Calculated properties

* La9Ni5O19 [Imma]: DFT-r2SCAN heat of formation -2.9 eV/atom
* Zr3N [P6_3/mmc]: DFT-r2SCAN heat of formation -1.0 eV/atom